Simulation summary

silicon (Si), substitutional sulfur dopant paired with the chlorine interstitial (S_Si–Clᵢ), charge 0, spin 1/2, about Cs symmetry, nucleus: Si with 4 Si at 2.35 to 2.36 Å, 5.61 Å from the atom with the most spin, mean of 2 alike by r2SCAN on HSE06 geometries (remark: the isotropic part lacks core polarization) → ²⁹Si isotropic hf coupling (Axx + Ayy + Azz)/3 -35.6 MHz, silicon-29 dipolar hyperfine coupling constant (A∥ − A_iso)/2 -1.90 MHz
α-quartz silica (P3₂21, No. 154), boron-on-silicon substitution paired with a magnesium-on-silicon substitution (B_Si–Mg_Si), charge 0, spin 1/2, about C1 symmetry, nucleus: Si with 4 O at 1.57 to 1.66 Å, 4.27 Å from the atom with the most spin by HSE06 hybrid DFT (remark: the isotropic part lacks core polarization) → ²⁹Si isotropic hf coupling (Axx + Ayy + Azz)/3 -0.60 MHz, silicon-29 dipolar hyperfine coupling constant (A∥ − A_iso)/2 -0.25 MHz
4H-silicon carbide (P6₃mc, No. 186), aluminum-on-silicon substitution paired with a native carbon interstitial (Al_Si–Cᵢ), 4H polytype, charge 0, spin 1/2, on the quasi-cubic site of Si, about Cs symmetry, nucleus: Si with 5 C at 1.84 to 1.98 Å, 1.98 Å from the atom with the most spin by PBEsol on HSE06 geometries (remark: the isotropic part lacks core polarization) → ²⁹Si isotropic hf coupling (Axx + Ayy + Azz)/3 12.0 MHz, silicon-29 dipolar hyperfine coupling constant (A∥ − A_iso)/2 1.49 MHz
beta-silicon nitride, phosphorus-on-silicon substitution paired with the nitrogen vacancy (P_Si–V_N), charge -1, spin 1/2, on the N site with 3 Si at a mean 1.74 Å, about C1 symmetry, nucleus: Si with 3 N at 1.78 to 1.83 Å, 2.82 Å from the atom with the most spin by DD-PBE0 on HSE06 geometries (remark: this charge is never the stable one; the isotropic part lacks core polarization) → ²⁹Si isotropic hf coupling (Axx + Ayy + Azz)/3 -402 MHz, silicon-29 dipolar hyperfine coupling constant (A∥ − A_iso)/2 -20.0 MHz